Simulation summary

monoclinic Rb2AuCuSe2 (C2/m, monoclinic), +1% [100] uniaxial strain by r²SCAN+D3(BJ) → mean electronic dielectric constant ε_∞ 4.428, directionally averaged long-wavelength refractive index 2.104
hexagonal Zn4InGaO7 (P63/mmc, hexagonal), (11-20) biaxial strain, ε = -2.4% by PBEsol (remark: doubtful) → mean electronic dielectric constant ε_∞ 4.734, directionally averaged long-wavelength refractive index 2.176
monoclinic Ba3CdSn2O8 (Pm, monoclinic) by r²SCAN → mean electronic dielectric constant ε_∞ 4.052, directionally averaged long-wavelength refractive index 2.013
Ca2TaNO3 (Cmcm) by PBEsol (remark: doubtful) → mean electronic dielectric constant ε_∞ 5.789, directionally averaged long-wavelength refractive index 2.406
orthorhombic Ba4P2O (Cmce, orthorhombic), (001) biaxial strain, ε = -1% by r²SCAN → mean electronic dielectric constant ε_∞ 7.027, directionally averaged long-wavelength refractive index 2.651
trigonal BaVSbO6 (P312, trigonal) by r²SCAN → mean electronic dielectric constant ε_∞ 4.310, directionally averaged long-wavelength refractive index 2.076
tetragonal BiSbO4 (I41/a, tetragonal) by N12 → mean electronic dielectric constant ε_∞ 5.617, directionally averaged long-wavelength refractive index 2.370, double refraction (n_e − n_o) -0.036
monoclinic PbSn2ZnS4 (Cm, monoclinic), +3% (100) biaxial strain, out-of-plane dimension fixed by PBEsol (remark: doubtful) → mean electronic dielectric constant ε_∞ 11.12, directionally averaged long-wavelength refractive index 3.335
Li2SnSSe2 (Imm2) by PBEsol (remark: doubtful) → mean electronic dielectric constant ε_∞ 5.816, directionally averaged long-wavelength refractive index 2.412
Na2PbHgCl6 (R3) by SOGGA → mean electronic dielectric constant ε_∞ 3.866, directionally averaged long-wavelength refractive index 1.966, double refraction (n_e − n_o) 0.013
monoclinic Ba2SrPbS4 (P2/m, monoclinic) by PBEsol → mean electronic dielectric constant ε_∞ 6.188, directionally averaged long-wavelength refractive index 2.487
tetragonal KRbAl2O4 (I-4, tetragonal) by PBEsol → mean electronic dielectric constant ε_∞ 2.834, directionally averaged long-wavelength refractive index 1.683, double refraction (n_e − n_o) -0.009
β′-MoO3, +2% (001) biaxial strain, out-of-plane dimension fixed by PBEsol (remark: doubtful) → mean electronic dielectric constant ε_∞ 5.933, directionally averaged long-wavelength refractive index 2.436 [experimental value: unstrained MoO3 (Pnma): electronic permittivity = 5.7, refractive index = 2.3]
rhombohedral NaCaCdInBr6 (R3, rhombohedral) by PBEsol → mean electronic dielectric constant ε_∞ 3.978, directionally averaged long-wavelength refractive index 1.994
SrInAlTe2Se2 (Pnc2) by PBEsol (remark: doubtful) → mean electronic dielectric constant ε_∞ 7.919, directionally averaged long-wavelength refractive index 2.814
hexagonal YN (P63/mmc, hexagonal), shear strain of +1.5% between the [1-100] and [11-20] directions by PBEsol (remark: doubtful) → mean electronic dielectric constant ε_∞ 7.649, directionally averaged long-wavelength refractive index 2.766